DFT results

## a-SiO2 slab with 4.1 surface OH per nm², reaction O-H* + SiH3Cl → O-SiH3* + HCl, 1.45 nm² slab cell, gas phase at 10 Pa
transition-state theory on r²SCAN+rVV10 results
remark: not checked against measurements; one patch of a glass that a learned potential made; the reference surface relaxed to a lower form; the slab has a lower form
Arrhenius activation energy of desorption of the gaseous product (250 °C): 0.36 eV
log10 of the prefactor of desorption of the gaseous product in s⁻¹ (250 °C): 15.2
log10 of the rate constant of desorption of the gaseous product in s⁻¹ (250 °C): 11.7